DFT results

aqueous cleavage of the Si-N bond of SiF3-NHSiH3 (a cluster model of silicon nitride) by NH2OH (by its O), 3 further explicit waters, etchant at 1 mol/L, associative path; DLPNO-CCSD(T)/CBS//B3LYP-D4 plus ωB97M-V/SMD solvation (remark: this method missed its lab check); Gibbs free energy of the fourth transition state (H transfer) relative to the separated reactants at 25 °C 27.8 kJ/mol; ΔG of adduct intermediate IM4 with respect to the separate reactants at 25 °C -6.1 kJ/mol; relative free energy ΔG of the adduct IM5 at 25 °C (separated reactants taken as zero) -30.7 kJ/mol; relative free energy of TS6 (Si-N scission, 25 °C, isolated reactants = 0) -13.4 kJ/mol; Gibbs energy ΔG of the post-reactive complex relative to the reactants at infinite separation (25 °C) -33.7 kJ/mol